Calculated properties

MgZn3O2S2 (space group C2) | TPSS | calculated bandgap energy: 1.64 eV
SrNiCuAl (space group R3m) | hybrid DFT (HSE06) | calculated bandgap energy: 0.00 eV